At the HSE03 level, Ge2 Pb1 Se4 Sn1 (space group P4/mmm, No. 123) (remark: doubtful: it includes the strain energy of another functional's geometry) shows an alloy formation enthalpy from the Pm-3m parent compounds SnPb3Se4 and SnGe3Se4 of 38.26 meV/atom.